Calculations on a Ba_Hf-V_O pair in monoclinic HfO₂ (charge -1, spin 1/2, on the O site with 3 Hf at a mean 2.08 Å, about C1 symmetry, nucleus: Hf with 6 O at 2.07 to 2.19 Å, with the most spin) with PBEsol on HSE06 geometries yield a Voronoi spin population of the atom of 0.273 electrons.